{"compound": "CuMn2Se4 (copper manganese selenide)", "space_group": "#227", "system": "↑↑ spin arrangement", "method": "DFT-r2SCAN", "computed band gap [eV]": 0.0}
{"compound": "La4Ir3Zn", "space_group": "Pmm2", "method": "DFT-r2SCAN", "mean atomic volume [Å^3/atom]": 25}
{"compound": "Mg2Sc6O (magnesium scandium oxide)", "space_group": "#225", "system": "pressure: 4.5 GPa", "method": "DFT-HSE06", "mean atomic volume [Å^3/atom]": 20}
{"compound": "ScAg2O4 (scandium silver oxide)", "space_group": "#88", "method": "MACE-MPA-0 (machine-learned potential)", "lowest optical phonon frequency at Γ (imaginary shown as negative) [cm-1]": 120.6}
{"compound": "TiSn2PtS8", "space_group": "Cm", "system": "at 2 GPa", "method": "r²SCAN+rVV10", "mean atomic volume [Å^3/atom]": 20}
{"compound": "ordered RuAs1.5P0.5", "space_group": "#6", "system": "under biaxial strain of -1.2% in the (001) plane", "method": "TASK", "computed direct band gap [eV]": 1.099}
{"compound": "RuNiAl2", "space_group": "P4/mmm", "method": "PET-OMat-S (machine-learned potential)", "lowest optical phonon frequency at Γ (imaginary shown as negative) [cm-1]": 177.7}
{"compound": "Sr4Ga2Ge2BiAs", "space_group": "#6", "system": "lattice fixed to that of Sr4Al2Ge2BiAs", "method": "DFT-PBEsol", "⟨d_NN⟩ [Å]": 2.740, "average nearest-neighbor distance at the 3-coordinate Ga site [Å]": 2.537}